DFT results

LAK on r2SCAN geometries predicts that a Zn atom (bonded to 4 O at 1.98 to 2.01 Å) in a-InGaZnO4 (no defects, quench #2) (remark: such values missed their lab check; a learned potential made the glass) has a C_Q(⁶⁷Zn) of 16.7 MHz.